Simulation summary

Q: What does PBEsol on HSE06 geometries give for the Ge_Zr-Ge_Zr complex in monoclinic zirconia (charge +1, spin 1/2, about Ci symmetry, nucleus: Zr with 7 O at 2.01 to 2.31 Å, 2.26 Å from the atom with the most spin, mean of 2 alike) (remark: the isotropic part lacks core polarization)?
A: The axial ⁹¹Zr hyperfine coupling b (A∥ = a + 2b) is -1.03 MHz.

Task: estimate the hybrid DFT (HSE06) result for Al on Si's site next to N on O's site in ZrSiO4 in I41/amd (charge +3, spin 1/2, about C1 symmetry, nucleus: Zr with 8 O at 2.02 to 2.44 Å, 3.31 Å from the atom with the most spin) (remark: the isotropic part lacks core polarization).
Answer: axial ⁹¹Zr hyperfine coupling b (A∥ = a + 2b) -3.18 MHz

Task: estimate the hybrid DFT (HSE06) result for Ga on Hf's site next to W on Hf's site in HfZrO4 in Pc (polar orthorhombic phase, Hf and Zr in alternate (001) planes, charge 0, spin 1/2, about C1 symmetry, nucleus: Zr with 7 O at 2.06 to 2.27 Å, 3.39 Å from the atom with the most spin) (remark: hardly checked against measurements for such a metal; the isotropic part lacks core polarization).
Answer: axial ⁹¹Zr hyperfine coupling b (A∥ = a + 2b) -0.76 MHz